Computed values

gaseous SiCl(SH), name: chloro(sulfanyl)silicon by binary-encounter-Bethe (BEB) theory on Hartree-Fock orbitals with an ωB97M-V threshold (remark: not checked against measurements) => electron-impact TICS at 10 eV 0.116 Å², electron-impact TICS at 12 eV 0.697 Å², electron-impact TICS at 15 eV 2.11 Å², electron-impact TICS at 20 eV 4.76 Å², electron-impact TICS at 30 eV 7.99 Å², electron-impact TICS at 50 eV 10.2 Å²